Compound, Symmetry, System, Theory, "−eΔφ across the fault, going toward the cation face (φ = electrostatic potential) [eV]"
gallium(III) phosphide (GaP), P6₃mc, I3 (T2) stacking fault on (0001), PBEsol on r2SCAN geometries, 0.009